First-principles data

Crystal; Symmetry; System; Theory; Remark; Surface formation energy [J m⁻²]
CdTe; Pa-3; (211) surface; r²SCAN+rVV10; -; 0.4
hexagonal VBN2(20-21); No. 186; -; r²SCAN; may be polar; 1.7